DFT results

Cu8Ga3 in #12 by r²SCAN => ε2^inter(3 eV) 9.6, ε2^inter(5 eV) 8.0